Simulation summary

- Ag$_2$Fe$_4$S$_7$ in #4: r²SCAN total magnetic moment per atom 0.00 μ_B/atom
- MoSe3 in Immm: r2SCAN+rVV10 total magnetic moment per atom 0.00 μ_B/atom